First-principles data

| Formula | Symmetry | measured | Theory | Result |
|---|---|---|---|---|
| diamond-cubic germanium | - | thermal conductivity 0.6 W/(cm K) (diamond), thermal conductivity 58.6 W/(m K) (diamond cubic, 298 K) | DFT-r2SCAN | lattice contribution to the thermal conductivity along a at 300 K (Boltzmann transport, r2SCAN functional) 62.24 W/mK; lattice thermal conductivity along the b axis at 300 K (BTE, r2SCAN) 62.24 W/mK; r2SCAN BTE lattice thermal conductivity along c at 300 K 62.24 W/mK; Λ_50 at 300 K (phonon BTE, r2SCAN) 350.7 nm; lattice contribution to the thermal conductivity at 300 K (directional average, single isotope per element, r2SCAN + BTE) 70.68 W/mK; τ_4ph⁻¹/τ_tot⁻¹ for heat-carrying modes (r2SCAN-BTE, T = 300 K) 8.5 % |
| ZrY₂O₅ | #14 | - | DFT-r2SCAN | ΔE_f -3.80 eV atom⁻¹ |